Within r²SCAN, InRh$_4$Ti$_3$ (space group R-3m) is found to have an electrons per atom (filled shells, Ti 3d) of 2.7, a band centre from the Fermi level (filled shells, Ti 3d) of -2.87 eV, an electrons per atom (filled shells, Rh 4d) of 8.3, a band centre from the Fermi level (filled shells, Rh 4d) of -3.31 eV, an electrons per atom (filled shells, In 5s) of 1.2 and a band centre from the Fermi level (filled shells, In 5s) of -6.56 eV.
In$_6$Au$_{12}$Ca (space group R-3) was studied in r²SCAN, where its nearest neighbours (Au–In) equals 2.74 Å and its nearest neighbours (Ca–Au) equals 2.99 Å.
Within r²SCAN, Zr$_2$N$_2$Se (space group P6$_3$/mmc) is found to have a mean Bader charge (Zr) of 2.30 e, a mean Bader charge (N) of -1.69 e and a mean Bader charge (Se) of -1.22 e.
AuPdLaCa (space group Amm2) was studied in r²SCAN, where its mean Bader charge (Ca) equals 1.38 e, its mean Bader charge (La) equals 1.43 e, its mean Bader charge (Pd) equals -1.36 e and its mean Bader charge (Au) equals -1.46 e.